Calculated properties

crystal	space group	case	theory	remark	result
ScHf2Nb	Pmm2, No. 25	-3% (001) biaxial strain, out-of-plane dimension fixed	DFT (PBE)	-	electronic density of states near the Fermi level (within about 0.2 eV) 0.972 states/eV per atom; average Fermi velocity 2.860 10⁵ m/s; elastic strain energy 31.66 meV/atom; mean biaxial stress (tension positive) -8.160 GPa
ZrVN2	P4/mmm	-	r2SCAN meta-GGA	-	electronic density of states near the Fermi level (within about 0.2 eV) 0.407 states/eV per atom; average Fermi velocity 4.075 10⁵ m/s; spin polarization near the Fermi level 52.16 %; largest atomic spin magnetic moment 1.683 μ_B
MgPb	R-3m, No. 166	-	optB86b-vdW	-	electronic density of states near the Fermi level (within about 0.2 eV) 0.316 states/eV per atom; average Fermi velocity 11.62 10⁵ m/s
PbCaRuO4	I4mm, No. 107	-	vdW-DF-cx	-	electronic density of states near the Fermi level (within about 0.2 eV) 0.466 states/eV per atom
Si4C3Ge	Cm, No. 8	-1.5% uniaxial strain parallel to [100]	DFT (PBE)	-	electronic density of states near the Fermi level (within about 0.2 eV) 0.132 states/eV per atom; elastic strain energy 2.592 meV/atom; axial stress under uniaxial loading (tensile positive) -4.270 GPa
InTe	Pm-3m	-	DFT-LDA	doubtful	electronic density of states near the Fermi level (within about 0.2 eV) 0.558 states/eV per atom; energy relative to the I4/mcm phase 160.0 meV/atom
SrCu2Ga	R-3m	+1% uniaxial strain along [0001]	DFT (PBE)	-	electronic density of states near the Fermi level (within about 0.2 eV) 0.477 states/eV per atom; average Fermi velocity 6.351 10⁵ m/s
NiCu3	Cmmm, No. 65	at 3 gigapascals	SCAN	-	electronic density of states near the Fermi level (within about 0.2 eV) 0.479 states/eV per atom; average Fermi velocity 5.813 10⁵ m/s